Relaxed structures from a DFT study of an ordered alloy with Si on 1 of 8 Ga sites in GaN (P63mc); wurtzite structure, neutral Ga7SiN8 cell of symmetry P3m1, in tension along [0001]

They can include metastable forms, forms that only their symmetry keeps from distorting, and reference structures, such as a clean host or a free molecule. Many lattices were held, and may come from another functional.

The crystal with its guest (Ga7SiN8, net moment 0.8 μB), relaxed in r2SCAN with the lattice free:
{"group": "P3m1", "cell": {"a": 6.357, "c": 5.346}, "sites": [["Ga", "1a", 0, 0, 0.4992], ["Ga", "3d", 0.3308, 0.1654, 0.9973], ["Ga", "3d", 0.5057, 0.0114, 0.5038], ["N", "1a", 0, 0, 0.1296], ["N", "1b", "1/3", "2/3", 0.4707], ["N", "3d", 0.3304, 0.1652, 0.6306], ["N", "3d", 0.5006, 0.0011, 0.1232], ["Si", "1b", "1/3", "2/3", 0.1196]]}

The crystal with its guest (Ga7SiN8), relaxed in r2SCAN with the lattice free:
{"group": "P3m1", "cell": {"a": 6.353, "c": 5.195}, "sites": [["Ga", "1a", 0, 0, 0.4863], ["Ga", "3d", 0.004, 0.502, 0.5053], ["Ga", "3d", 0.3375, 0.1687, 0.9927], ["N", "1a", 0, 0, 0.1095], ["N", "1b", "1/3", "2/3", 0.6684], ["N", "3d", 0.0297, 0.5148, 0.1238], ["N", "3d", 0.3324, 0.1662, 0.6141], ["Si", "1b", "1/3", "2/3", 0.0118]]}

The crystal with its guest (Ga7SiN8), relaxed in r2SCAN with its tensile strain held at 1% and its other strains free:
{"group": "P3m1", "cell": {"a": 6.338, "c": 5.247}, "sites": [["Ga", "1a", 0, 0, 0.4849], ["Ga", "3d", 0.1686, 0.3371, 0.9911], ["Ga", "3d", 0.5022, 0.0044, 0.505], ["N", "1a", 0, 0, 0.1101], ["N", "1c", "2/3", "1/3", 0.6709], ["N", "3d", 0.1661, 0.3323, 0.6147], ["N", "3d", 0.5144, 0.0288, 0.1245], ["Si", "1c", "2/3", "1/3", 0.0123]]}

The crystal with its guest (Ga7SiN8), relaxed in r2SCAN with its tensile strain held at 2.5% and its other strains free:
{"group": "P3m1", "cell": {"a": 6.318, "c": 5.324}, "sites": [["Ga", "1a", 0, 0, 0.4835], ["Ga", "3d", 0.005, 0.5025, 0.5044], ["Ga", "3d", 0.3364, 0.1682, 0.9895], ["N", "1a", 0, 0, 0.1113], ["N", "1b", "1/3", "2/3", 0.6738], ["N", "3d", 0.0276, 0.5138, 0.1249], ["N", "3d", 0.3322, 0.1661, 0.6157], ["Si", "1b", "1/3", "2/3", 0.0123]]}

The crystal with its guest (Ga7SiN8), relaxed in r2SCAN with its tensile strain held at 5% and its other strains free:
{"group": "P3m1", "cell": {"a": 6.286, "c": 5.454}, "sites": [["Ga", "1a", 0, 0, 0.4826], ["Ga", "3d", 0.0061, 0.5031, 0.5039], ["Ga", "3d", 0.3348, 0.1674, 0.9872], ["N", "1a", 0, 0, 0.1136], ["N", "1b", "1/3", "2/3", 0.6782], ["N", "3d", 0.0254, 0.5127, 0.1242], ["N", "3d", 0.3321, 0.1661, 0.6172], ["Si", "1b", "1/3", "2/3", 0.0119]]}

The crystal with its guest (Ga7SiN8), relaxed in r2SCAN with its tensile strain held at 7.5% and its other strains free:
{"group": "P3m1", "cell": {"a": 6.258, "c": 5.584}, "sites": [["Ga", "1c", "2/3", "1/3", 0.5161], ["Ga", "3d", 0.163, 0.326, 0.4949], ["Ga", "3d", 0.5004, 0.0008, 0.0137], ["N", "1a", 0, 0, 0.3189], ["N", "1c", "2/3", "1/3", 0.8827], ["N", "3d", 0.155, 0.31, 0.88], ["N", "3d", 0.5006, 0.0012, 0.3806], ["Si", "1a", 0, 0, 0.9903]]}

The crystal with its guest (Ga7SiN8), relaxed in r2SCAN with its tensile strain held at 10% and its other strains free:
{"group": "P3m1", "cell": {"a": 6.237, "c": 5.714}, "sites": [["Ga", "1c", "2/3", "1/3", 0.5154], ["Ga", "3d", 0.1624, 0.3248, 0.4907], ["Ga", "3d", 0.5015, 0.0031, 0.0134], ["N", "1a", 0, 0, 0.3168], ["N", "1c", "2/3", "1/3", 0.8788], ["N", "3d", 0.1558, 0.3116, 0.8881], ["N", "3d", 0.5008, 0.0017, 0.3782], ["Si", "1a", 0, 0, 0.9938]]}

The crystal with its guest (Ga7SiN8), relaxed in r2SCAN with its tensile strain held at 15% and its other strains free:
{"group": "P3m1", "cell": {"a": 6.225, "c": 5.974}, "sites": [["Ga", "1a", 0, 0, 0.4832], ["Ga", "3d", 0.0081, 0.5041, 0.5316], ["Ga", "3d", 0.3273, 0.1637, 0.9896], ["N", "1a", 0, 0, 0.1269], ["N", "1b", "1/3", "2/3", 0.6842], ["N", "3d", 0.021, 0.5105, 0.085], ["N", "3d", 0.3272, 0.1636, 0.625], ["Si", "1b", "1/3", "2/3", 0.9962]]}

The crystal with its guest (Ga7SiN8), relaxed in r2SCAN with its tensile strain held at 13.75% and its other strains free:
{"group": "P3m1", "cell": {"a": 6.222, "c": 5.909}, "sites": [["Ga", "1a", 0, 0, 0.484], ["Ga", "3d", 0.0087, 0.5043, 0.5243], ["Ga", "3d", 0.328, 0.164, 0.9887], ["N", "1a", 0, 0, 0.1259], ["N", "1b", "1/3", "2/3", 0.6838], ["N", "3d", 0.0212, 0.5106, 0.093], ["N", "3d", 0.3287, 0.1644, 0.6246], ["Si", "1b", "1/3", "2/3", 0.9985]]}

The crystal with its guest (Ga7SiN8), relaxed in r2SCAN with its tensile strain held at 13.13% and its other strains free:
{"group": "P3m1", "cell": {"a": 6.223, "c": 5.877}, "sites": [["Ga", "1a", 0, 0, 0.5156], ["Ga", "3d", 0.009, 0.5045, 0.4796], ["Ga", "3d", 0.3282, 0.1641, 0.0116], ["N", "1a", 0, 0, 0.8747], ["N", "1b", "1/3", "2/3", 0.3158], ["N", "3d", 0.0211, 0.5105, 0.9032], ["N", "3d", 0.3295, 0.1648, 0.3757], ["Si", "1b", "1/3", "2/3", 0.9996]]}

The crystal with its guest (Ga7SiN8), relaxed in r2SCAN with its tensile strain held at 11.88% and its other strains free:
{"group": "P3m1", "cell": {"a": 6.225, "c": 5.812}, "sites": [["Ga", "1c", "2/3", "1/3", 0.5152], ["Ga", "3d", 0.1623, 0.3246, 0.4846], ["Ga", "3d", 0.5021, 0.0042, 0.0125], ["N", "1a", 0, 0, 0.317], ["N", "1c", "2/3", "1/3", 0.8761], ["N", "3d", 0.1559, 0.3118, 0.8963], ["N", "3d", 0.5014, 0.0028, 0.3765], ["Si", "1a", 0, 0, 0.9982]]}

The crystal with its guest (Ga7SiN8), relaxed in r2SCAN with its tensile strain held at 12.5% and its other strains free:
{"group": "P3m1", "cell": {"a": 6.225, "c": 5.844}, "sites": [["Ga", "1b", "1/3", "2/3", 0.4849], ["Ga", "3d", 0.169, 0.338, 0.988], ["Ga", "3d", 0.3423, 0.1711, 0.5176], ["N", "1b", "1/3", "2/3", 0.1246], ["N", "1c", "2/3", "1/3", 0.6839], ["N", "3d", 0.1683, 0.3365, 0.6238], ["N", "3d", 0.3545, 0.1773, 0.1004], ["Si", "1c", "2/3", "1/3", 0.0014]]}

The crystal with its guest (Ga7SiN8), relaxed in PBEsol with the lattice free:
{"group": "P3m1", "cell": {"a": 6.351, "c": 5.197}, "sites": [["Ga", "1c", "2/3", "1/3", 0.5125], ["Ga", "3d", 0.0027, 0.5014, 0.0072], ["Ga", "3d", 0.1647, 0.3293, 0.4951], ["N", "1a", 0, 0, 0.3331], ["N", "1c", "2/3", "1/3", 0.8888], ["N", "3d", 0.1529, 0.3059, 0.877], ["N", "3d", 0.5003, 0.0006, 0.385], ["Si", "1a", 0, 0, 0.9887]]}

The crystal with its guest (Ga7SiN8), relaxed in PBEsol with its tensile strain held at 1% and its other strains free:
{"group": "P3m1", "cell": {"a": 6.335, "c": 5.249}, "sites": [["Ga", "1a", 0, 0, 0.486], ["Ga", "3d", 0.0045, 0.5022, 0.5045], ["Ga", "3d", 0.3358, 0.1679, 0.9912], ["N", "1a", 0, 0, 0.1118], ["N", "1b", "1/3", "2/3", 0.6695], ["N", "3d", 0.0266, 0.5133, 0.1237], ["N", "3d", 0.3325, 0.1663, 0.6156], ["Si", "1b", "1/3", "2/3", 0.0118]]}

The crystal with its guest (Ga7SiN8), relaxed in PBEsol with its tensile strain held at 2.5% and its other strains free:
{"group": "P3m1", "cell": {"a": 6.312, "c": 5.327}, "sites": [["Ga", "1c", "2/3", "1/3", 0.5154], ["Ga", "3d", 0.0019, 0.5009, 0.0107], ["Ga", "3d", 0.1641, 0.3281, 0.4962], ["N", "1a", 0, 0, 0.3272], ["N", "1c", "2/3", "1/3", 0.887], ["N", "3d", 0.1539, 0.3078, 0.8757], ["N", "3d", 0.5005, 0.0009, 0.3834], ["Si", "1a", 0, 0, 0.988]]}

The crystal with its guest (Ga7SiN8), relaxed in PBEsol with its tensile strain held at 5% and its other strains free:
{"group": "P3m1", "cell": {"a": 6.28, "c": 5.457}, "sites": [["Ga", "1c", "2/3", "1/3", 0.5169], ["Ga", "3d", 0.0007, 0.5003, 0.0131], ["Ga", "3d", 0.1635, 0.3269, 0.4965], ["N", "1a", 0, 0, 0.3227], ["N", "1c", "2/3", "1/3", 0.8851], ["N", "3d", 0.1548, 0.3097, 0.8763], ["N", "3d", 0.5005, 0.001, 0.3819], ["Si", "1a", 0, 0, 0.9883]]}

The crystal with its guest (Ga7SiN8), relaxed in PBEsol with its tensile strain held at 7.5% and its other strains free:
{"group": "P3m1", "cell": {"a": 6.253, "c": 5.587}, "sites": [["Ga", "1b", "1/3", "2/3", 0.4828], ["Ga", "3d", 0.167, 0.3339, 0.9857], ["Ga", "3d", 0.3409, 0.1705, 0.5041], ["N", "1b", "1/3", "2/3", 0.1172], ["N", "1c", "2/3", "1/3", 0.6808], ["N", "3d", 0.1673, 0.3345, 0.6196], ["N", "3d", 0.3554, 0.1777, 0.1216], ["Si", "1c", "2/3", "1/3", 0.0104]]}

The crystal with its guest (Ga7SiN8), relaxed in PBEsol with its tensile strain held at 10% and its other strains free:
{"group": "P3m1", "cell": {"a": 6.232, "c": 5.717}, "sites": [["Ga", "1a", 0, 0, 0.5157], ["Ga", "3d", 0.0085, 0.5043, 0.4924], ["Ga", "3d", 0.3307, 0.1653, 0.0139], ["N", "1a", 0, 0, 0.8793], ["N", "1b", "1/3", "2/3", 0.3172], ["N", "3d", 0.0209, 0.5104, 0.8854], ["N", "3d", 0.3318, 0.1659, 0.3786], ["Si", "1b", "1/3", "2/3", 0.993]]}

The crystal with its guest (Ga7SiN8), relaxed in PBEsol with its tensile strain held at 15% and its other strains free:
{"group": "P3m1", "cell": {"a": 6.22, "c": 5.977}, "sites": [["Ga", "1c", "2/3", "1/3", 0.5173], ["Ga", "3d", 0.1625, 0.325, 0.4712], ["Ga", "3d", 0.503, 0.006, 0.0118], ["N", "1a", 0, 0, 0.3159], ["N", "1c", "2/3", "1/3", 0.8735], ["N", "3d", 0.1566, 0.3132, 0.9111], ["N", "3d", 0.503, 0.006, 0.3748], ["Si", "1a", 0, 0, 0.0026]]}

The crystal with its guest (Ga7SiN8), relaxed in PBEsol with its tensile strain held at 13.75% and its other strains free:
{"group": "P3m1", "cell": {"a": 6.216, "c": 5.912}, "sites": [["Ga", "1b", "1/3", "2/3", 0.484], ["Ga", "3d", 0.1693, 0.3387, 0.9876], ["Ga", "3d", 0.3424, 0.1712, 0.5211], ["N", "1b", "1/3", "2/3", 0.126], ["N", "1c", "2/3", "1/3", 0.6839], ["N", "3d", 0.1688, 0.3376, 0.6249], ["N", "3d", 0.3534, 0.1767, 0.0965], ["Si", "1c", "2/3", "1/3", 0.9998]]}

The crystal with its guest (Ga7SiN8), relaxed in PBEsol with its tensile strain held at 12.5% and its other strains free:
{"group": "P3m1", "cell": {"a": 6.219, "c": 5.847}, "sites": [["Ga", "1c", "2/3", "1/3", 0.5157], ["Ga", "3d", 0.1621, 0.3243, 0.4843], ["Ga", "3d", 0.5022, 0.0045, 0.0131], ["N", "1a", 0, 0, 0.3162], ["N", "1c", "2/3", "1/3", 0.8758], ["N", "3d", 0.1566, 0.3131, 0.8965], ["N", "3d", 0.5015, 0.0031, 0.3763], ["Si", "1a", 0, 0, 0.9977]]}

The crystal with its guest (Ga7SiN8), relaxed in RPBE with the lattice free:
{"group": "P3m1", "cell": {"a": 6.471, "c": 5.287}, "sites": [["Ga", "1a", 0, 0, 0.4885], ["Ga", "3d", 0.004, 0.502, 0.505], ["Ga", "3d", 0.3345, 0.1673, 0.9931], ["N", "1a", 0, 0, 0.1123], ["N", "1b", "1/3", "2/3", 0.6682], ["N", "3d", 0.0299, 0.5149, 0.1218], ["N", "3d", 0.333, 0.1665, 0.615], ["Si", "1b", "1/3", "2/3", 0.0103]]}

The crystal with its guest (Ga7SiN8), relaxed in RPBE with its tensile strain held at 1% and its other strains free:
{"group": "P3m1", "cell": {"a": 6.456, "c": 5.34}, "sites": [["Ga", "1b", "1/3", "2/3", 0.4873], ["Ga", "3d", 0.1662, 0.3324, 0.9917], ["Ga", "3d", 0.3377, 0.1689, 0.5048], ["N", "1b", "1/3", "2/3", 0.1129], ["N", "1c", "2/3", "1/3", 0.6704], ["N", "3d", 0.1669, 0.3338, 0.6155], ["N", "3d", 0.3624, 0.1812, 0.1222], ["Si", "1c", "2/3", "1/3", 0.0106]]}

The crystal with its guest (Ga7SiN8), relaxed in RPBE with its tensile strain held at 2.5% and its other strains free:
{"group": "P3m1", "cell": {"a": 6.436, "c": 5.419}, "sites": [["Ga", "1a", 0, 0, 0.486], ["Ga", "3d", 0.1668, 0.3337, 0.99], ["Ga", "3d", 0.5025, 0.005, 0.5044], ["N", "1a", 0, 0, 0.114], ["N", "1c", "2/3", "1/3", 0.6732], ["N", "3d", 0.1664, 0.3327, 0.6164], ["N", "3d", 0.5141, 0.0281, 0.1225], ["Si", "1c", "2/3", "1/3", 0.0106]]}

The crystal with its guest (Ga7SiN8), relaxed in RPBE with its tensile strain held at 5% and its other strains free:
{"group": "P3m1", "cell": {"a": 6.406, "c": 5.551}, "sites": [["Ga", "1a", 0, 0, 0.515], ["Ga", "3d", 0.006, 0.503, 0.4952], ["Ga", "3d", 0.3325, 0.1662, 0.0118], ["N", "1a", 0, 0, 0.8841], ["N", "1b", "1/3", "2/3", 0.323], ["N", "3d", 0.0263, 0.5132, 0.8788], ["N", "3d", 0.3325, 0.1662, 0.3822], ["Si", "1b", "1/3", "2/3", 0.99]]}

The crystal with its guest (Ga7SiN8), relaxed in RPBE with its tensile strain held at 7.5% and its other strains free:
{"group": "P3m1", "cell": {"a": 6.38, "c": 5.683}, "sites": [["Ga", "1a", 0, 0, 0.5146], ["Ga", "3d", 0.0069, 0.5034, 0.493], ["Ga", "3d", 0.331, 0.1655, 0.0123], ["N", "1a", 0, 0, 0.8813], ["N", "1b", "1/3", "2/3", 0.3205], ["N", "3d", 0.0247, 0.5123, 0.8832], ["N", "3d", 0.3322, 0.1661, 0.3806], ["Si", "1b", "1/3", "2/3", 0.9923]]}

The crystal with its guest (Ga7SiN8), relaxed in RPBE with its tensile strain held at 10% and its other strains free:
{"group": "P3m1", "cell": {"a": 6.36, "c": 5.816}, "sites": [["Ga", "1a", 0, 0, 0.4863], ["Ga", "3d", 0.0077, 0.5038, 0.5123], ["Ga", "3d", 0.3293, 0.1646, 0.9883], ["N", "1a", 0, 0, 0.122], ["N", "1b", "1/3", "2/3", 0.681], ["N", "3d", 0.0234, 0.5117, 0.1083], ["N", "3d", 0.3313, 0.1657, 0.6213], ["Si", "1b", "1/3", "2/3", 0.004]]}

The crystal with its guest (Ga7SiN8), relaxed in RPBE with its tensile strain held at 12.5% and its other strains free:
{"group": "P3m1", "cell": {"a": 6.351, "c": 5.948}, "sites": [["Ga", "1a", 0, 0, 0.5141], ["Ga", "3d", 0.0077, 0.5038, 0.4774], ["Ga", "3d", 0.3279, 0.1639, 0.0102], ["N", "1a", 0, 0, 0.8755], ["N", "1b", "1/3", "2/3", 0.3186], ["N", "3d", 0.0229, 0.5115, 0.9044], ["N", "3d", 0.3294, 0.1647, 0.377], ["Si", "1b", "1/3", "2/3", 0.0008]]}

The crystal with its guest (Ga7SiN8), relaxed in RPBE with its tensile strain held at 8.75% and its other strains free:
{"group": "P3m1", "cell": {"a": 6.369, "c": 5.75}, "sites": [["Ga", "1b", "1/3", "2/3", 0.4857], ["Ga", "3d", 0.1683, 0.3365, 0.9878], ["Ga", "3d", 0.3407, 0.1703, 0.5094], ["N", "1b", "1/3", "2/3", 0.1203], ["N", "1c", "2/3", "1/3", 0.6803], ["N", "3d", 0.1674, 0.3349, 0.6203], ["N", "3d", 0.3573, 0.1787, 0.113], ["Si", "1c", "2/3", "1/3", 0.0059]]}

The crystal with its guest (Ga7SiN8), relaxed in RPBE with its tensile strain held at 10.92% and its other strains free:
{"group": "P3m1", "cell": {"a": 6.355, "c": 5.864}, "sites": [["Ga", "1b", "1/3", "2/3", 0.4864], ["Ga", "3d", 0.169, 0.3379, 0.9887], ["Ga", "3d", 0.3411, 0.1706, 0.5156], ["N", "1b", "1/3", "2/3", 0.1229], ["N", "1c", "2/3", "1/3", 0.6813], ["N", "3d", 0.168, 0.3359, 0.6219], ["N", "3d", 0.3565, 0.1782, 0.1042], ["Si", "1c", "2/3", "1/3", 0.0023]]}
